1. H$_{4}$Li$_{4}$Rh [I4/m]: DFT (r2SCAN) plasma energy (a) 3.5 eV, plasma energy (c) 4.9 eV
2. Cu$_{2}$Mg$_{3}$PdY$_{3}$ [P$\bar{6}$2m]: DFT (r2SCAN) plasma energy 3.7 eV, root mean square Fermi speed 0.35 ×10⁶ m/s, states of both spins at Fermi level 0.92 per eV per atom, electron phonon coupling lambda 0.55, transport electron phonon coupling 0.55, phonon energy below which half of the transport coupling lies 12 meV